When the reaction of adsorbed H2O with adsorbed Cl to form adsorbed HCl and adsorbed OH on the Si-terminated (111) surface of TiSi2 in the C54 structure is calculated with harmonic transition-state theory on optB88-vdW//rev-vdW-DF2 (remark: the same calculation in rev-vdW-DF2 missed its lab check on barriers), the log10 of the site-normalized forward rate constant in s⁻¹ at unit coverages, 200 °C is 10.1, the log10 of the site-normalized forward rate constant in s⁻¹ at unit coverages, 300 °C is 10.4, the log10 of the site-normalized forward rate constant in s⁻¹ at unit coverages, 400 °C is 10.6 and the base-10 logarithm of the per-site reverse rate constant in s⁻¹ at 300 °C and unit coverages is 11.4.
We ran harmonic transition-state theory on rev-vdW-DF2 on the reaction Mo(NH)(OH)Cl2* → Mo(NH)(OH)Cl* + Cl* on Mo/N-terminated β-Mo2N(001) (remark: this method missed its lab check on barriers; the program warned about an electronic state) and found that its log10(k_1/s⁻¹), forward step, T = 200 °C is 5.6, its log10(k_1/s⁻¹), forward step, T = 300 °C is 6.9, its log10(k_1/s⁻¹), forward step, T = 400 °C is 7.9 and its base-10 logarithm of the per-site reverse rate constant in s⁻¹ at 300 °C and unit coverages is 7.7.
We ran harmonic transition-state theory on rev-vdW-DF2 on CH3C(CH)OH* → CH3C(CH)O* + H* on Ru(10-15) (remark: this method missed its lab check on barriers) and found that its log10(k_1/s⁻¹), forward step, T = 200 °C is 10.3, its log10(k_1/s⁻¹), forward step, T = 300 °C is 10.9, its log10(k_1/s⁻¹), forward step, T = 400 °C is 11.3 and its base-10 logarithm of the per-site reverse rate constant in s⁻¹ at 300 °C and unit coverages is 3.6.
We ran harmonic transition-state theory on RPBE//rev-vdW-DF2 on the elementary step RhCl(CO)* → RhCl* + CO* on Rh(111) in the presence of 6.0 preadsorbed CO per nm² (lateral cell area: 1.01 nm²) (remark: only an estimate, as no saddle converged; may be too fast, as any rise to the separated fragments isn't counted) and found that its log10(k_1/s⁻¹), forward step, T = 200 °C is 4.0, its log10(k_1/s⁻¹), forward step, T = 300 °C is 5.6 and its log10(k_1/s⁻¹), forward step, T = 400 °C is 6.7.
When (CH3)3CNH2* → CH3C(CH2)(CH3)NH2* + H* on Ni(111) is calculated with harmonic transition-state theory on optB88-vdW//rev-vdW-DF2 (remark: the same calculation in rev-vdW-DF2 missed its lab check on barriers), the log10(k_1/s⁻¹), forward step, T = 200 °C is 4.5, the log10(k_1/s⁻¹), forward step, T = 300 °C is 5.8, the log10(k_1/s⁻¹), forward step, T = 400 °C is 6.8, the base-10 logarithm of the per-site reverse rate constant in s⁻¹ at 300 °C and unit coverages is 8.0 and the common logarithm of the reaction probability per molecule striking the surface from the gas at 300 °C is -0.5.
We ran harmonic transition-state theory on RPBE//rev-vdW-DF2 on the reaction CoCp(CO)* → Co(Cp)* + CO* on Co/Si-terminated CoSi2(110) and found that its log10(k_1/s⁻¹), forward step, T = 200 °C is 6.3, its log10(k_1/s⁻¹), forward step, T = 300 °C is 7.5, its log10(k_1/s⁻¹), forward step, T = 400 °C is 8.2 and its base-10 logarithm of the per-site reverse rate constant in s⁻¹ at 300 °C and unit coverages is 5.3.
When Ir(CH2CHCH2)(CO)2* → Ir(CH2CHCH2)(CO)* + CO* on Ir(111) is calculated with harmonic transition-state theory on RPBE//rev-vdW-DF2, the log10(k_1/s⁻¹), forward step, T = 200 °C is 11.1, the log10(k_1/s⁻¹), forward step, T = 300 °C is 11.5, the log10(k_1/s⁻¹), forward step, T = 400 °C is 11.7 and the base-10 logarithm of the per-site reverse rate constant in s⁻¹ at 300 °C and unit coverages is 6.8.
When the reaction Rh(Me-amd)* → Rh* + Me-amd* on Si-terminated MnP-type RhSi(011) (axes b < a < c) (Me-amd: N,N'-dimethylacetamidinate) is calculated with harmonic transition-state theory on RPBE//rev-vdW-DF2, the log10(k_1/s⁻¹), forward step, T = 200 °C is 3.7, the log10(k_1/s⁻¹), forward step, T = 300 °C is 5.2, the log10(k_1/s⁻¹), forward step, T = 400 °C is 6.3 and the base-10 logarithm of the per-site reverse rate constant in s⁻¹ at 300 °C and unit coverages is 6.7.
When the reaction cyclo[CH(SiH3)CHCHCHCH]* → (Cp)* + SiH3* on Sc/Si-terminated ScSi(010) (axes c < a < b) is calculated with harmonic transition-state theory on rev-vdW-DF2 (remark: this method missed its lab check on barriers; the program warned about an electronic state), the log10(k_1/s⁻¹), forward step, T = 200 °C is 9.1, the log10(k_1/s⁻¹), forward step, T = 300 °C is 9.9 and the log10(k_1/s⁻¹), forward step, T = 400 °C is 10.4.
When the reaction NbCp(CO)4* + H* → Nb(CO)4* + CpH* on Si-terminated NbSi2(10-12) is calculated with harmonic transition-state theory on rev-vdW-DF2 (remark: this method missed its lab check on barriers; the saddle is only one stage's, and another may be higher; the barrier may be far too high, as the path may not begin at the reactant's lowest pose; DFT didn't follow the whole path), the log10 of the site-normalized forward rate constant in s⁻¹ at unit coverages, 200 °C is -6.0, the log10 of the site-normalized forward rate constant in s⁻¹ at unit coverages, 300 °C is -2.5 and the log10 of the site-normalized forward rate constant in s⁻¹ at unit coverages, 400 °C is 0.0.
We ran harmonic transition-state theory on optB88-vdW//rev-vdW-DF2 on the TaN(10-11) surface reaction Ta(CH3)(NH)Cl2* → Ta(CH3)NCl2* + H* (ε phase, N-terminated slab) (remark: the same calculation in rev-vdW-DF2 missed its lab check on barriers; the barrier may be far too high, as the path may not begin at the reactant's lowest pose) and found that its log10(k_1/s⁻¹), forward step, T = 200 °C is 4.5, its log10(k_1/s⁻¹), forward step, T = 300 °C is 6.2, its log10(k_1/s⁻¹), forward step, T = 400 °C is 7.5 and its base-10 logarithm of the per-site reverse rate constant in s⁻¹ at 300 °C and unit coverages is -2.0.
When the reaction CHCHCCH* → CHCHC* + CH* on Ni/Si-terminated NiSi(010) (axes b < a < c) is calculated with harmonic transition-state theory on RPBE//rev-vdW-DF2 (remark: a much lower path may exist), the log10(k_1/s⁻¹), forward step, T = 200 °C is -6.8, the log10(k_1/s⁻¹), forward step, T = 300 °C is -3.3, the log10(k_1/s⁻¹), forward step, T = 400 °C is -0.9 and the base-10 logarithm of the per-site reverse rate constant in s⁻¹ at 300 °C and unit coverages is -3.2.